amorphous indium zinc oxide with an atomic In:Zn ratio of 1:5, Zn atom (bonded to 3 O; to 4 O without the defect; 2.58 Å from the defect) at an O vacancy (charge 0; the missing O was bonded to 1 In and 3 Zn; nearest metals Zn at 1.6 Å, Zn at 1.7 Å, In at 2.2 Å, Zn at 2.6 Å and Zn at 3.1 Å) by LAK on r2SCAN geometries (remark: such values missed their lab check; a learned potential made the glass) → nuclear quadrupole coupling constant C_Q of ⁶⁷Zn 41.4 MHz
a-InGaZnO4 obtained at a quenching rate of 270 K ps⁻¹, Zn atom (bonded to 4 O at 1.88 to 2.04 Å), quenched sample no. 8, free of defects by HSE06 on r2SCAN geometries (remark: such values missed their lab check; a learned potential made the glass) → nuclear quadrupole coupling constant C_Q of ⁶⁷Zn -17.0 MHz
amorphous 1:1:2 indium-gallium-zinc oxide, Zn atom (bonded to 4 O; 2.48 Å from the defect) at interstitial H (charge -1; as a hydroxyl; nearest metals Ga at 2.3 Å, Zn at 2.4 Å, Zn at 2.5 Å, Zn at 2.5 Å and In at 3.1 Å) by HSE06 on r2SCAN geometries (remark: such values missed their lab check; a learned potential made the glass; it may ionize in a larger cell; metals trap two of the electrons, and in HSE06 such forms are almost never as stable as charge +1) → nuclear quadrupole coupling constant C_Q of ⁶⁷Zn -26.0 MHz
amorphous 2:1:2 indium-gallium-zinc oxide, Zn atom (bonded to 4 O; 2.86 Å from the defect) at interstitial H (charge -1; as a hydroxyl; nearest metals Zn at 2.6 Å, In at 2.7 Å, In at 2.7 Å, Zn at 2.9 Å and In at 2.9 Å) by HSE06 on r2SCAN geometries (remark: such values missed their lab check; a learned potential made the glass; it may ionize in a larger cell; metals trap two of the electrons, and in HSE06 such forms are almost never as stable as charge +1) → nuclear quadrupole coupling constant C_Q of ⁶⁷Zn -23.8 MHz
amorphous 1:3:6 indium-gallium-zinc oxide, Zn atom (bonded to 4 O; 3.51 Å from the defect) at an O vacancy (charge +2; the missing O was bonded to 2 Ga and 1 Zn; nearest metals Ga at 1.8 Å, Zn at 2.0 Å, Ga at 2.7 Å, Zn at 3.0 Å and Zn at 3.5 Å) by HSE06 on r2SCAN geometries (remark: such values missed their lab check; a learned potential made the glass; includes a lasting rearrangement of the glass) → nuclear quadrupole coupling constant C_Q of ⁶⁷Zn 28.9 MHz
amorphous 5:1:6 indium-gallium-zinc oxide, Zn atom (bonded to 4 O; 2.91 Å from the defect) at an O vacancy holding one H (charge -1; as H on metal; the missing O was bonded to 1 In, 1 Ga and 2 Zn; nearest metals Zn at 2.0 Å, In at 2.1 Å, Zn at 2.3 Å, Ga at 2.4 Å and Zn at 2.9 Å) by HSE06 on r2SCAN geometries (remark: such values missed their lab check; a learned potential made the glass; it may ionize in a larger cell; metals trap two of the electrons, and in HSE06 such forms are almost never as stable as charge +1; the sign means little, as η is near 1) → nuclear quadrupole coupling constant C_Q of ⁶⁷Zn 21.4 MHz
amorphous 2:1:3 indium-gallium-zinc oxide, Zn atom (bonded to 4 O; 2.11 Å from the defect) at an O vacancy (charge +2; the missing O was bonded to 2 In and 1 Zn; nearest metals Zn at 2.1 Å, In at 2.2 Å, In at 2.3 Å, In at 3.3 Å and Zn at 3.5 Å) by HSE06 on r2SCAN geometries (remark: such values missed their lab check; a learned potential made the glass) → nuclear quadrupole coupling constant C_Q of ⁶⁷Zn 42.8 MHz
amorphous Ga-Zn oxide (Ga:Zn = 1:2), Zn atom (bonded to 4 O; to 5 O without the defect; 3.85 Å from the defect) at an O vacancy (charge 0; the missing O was bonded to 2 Ga and 1 Zn; nearest metals Ga at 1.6 Å, Ga at 1.6 Å, Zn at 2.9 Å, Zn at 3.4 Å and Zn at 3.4 Å) by LAK on r2SCAN geometries (remark: such values missed their lab check; a learned potential made the glass; includes a lasting rearrangement of the glass) → nuclear quadrupole coupling constant C_Q of ⁶⁷Zn -24.7 MHz
amorphous indium zinc oxide with an atomic In:Zn ratio of 1:1, Zn atom (bonded to 4 O; 3.50 Å from the defect) at an O vacancy (charge 0; the missing O was bonded to 4 In; nearest metals In at 1.9 Å, In at 2.1 Å, In at 2.2 Å, In at 2.4 Å and Zn at 3.5 Å) by r2SCAN (remark: such values missed their lab check; a learned potential made the glass; it may ionize in a larger cell) → nuclear quadrupole coupling constant C_Q of ⁶⁷Zn 25.0 MHz, EFG asymmetry parameter η 0.32
amorphous gallium zinc oxide with an atomic Ga:Zn ratio of 1:5, Zn atom (bonded to 4 O at 1.91 to 2.04 Å), quenched sample no. 2, free of defects by r2SCAN with semicore states (remark: such values missed their lab check; a learned potential made the glass) → nuclear quadrupole coupling constant C_Q of ⁶⁷Zn 24.0 MHz
amorphous In-Zn oxide (In:Zn = 1:3), Zn atom (bonded to 4 O; 3.33 Å from the defect) at interstitial H (charge -1; as a hydroxyl; nearest metals Zn at 2.6 Å, In at 2.7 Å, In at 2.8 Å, Zn at 2.9 Å and Zn at 2.9 Å) by HSE06 on r2SCAN geometries (remark: such values missed their lab check; a learned potential made the glass; it may ionize in a larger cell; metals trap two of the electrons, and in HSE06 such forms are almost never as stable as charge +1) → nuclear quadrupole coupling constant C_Q of ⁶⁷Zn 23.2 MHz
amorphous 1:2:1 indium-gallium-zinc oxide, Zn atom (bonded to 5 O; to 4 O without the defect; 3.73 Å from the defect) at interstitial H (charge -1; as H on metal; nearest metals Ga at 1.7 Å, Zn at 1.7 Å, Ga at 2.5 Å, Zn at 2.7 Å and Ga at 3.0 Å) by r2SCAN (remark: such values missed their lab check; a learned potential made the glass; usually not the lowest form at this charge; includes a lasting rearrangement of the glass) → nuclear quadrupole coupling constant C_Q of ⁶⁷Zn 24.1 MHz, EFG asymmetry parameter η 0.60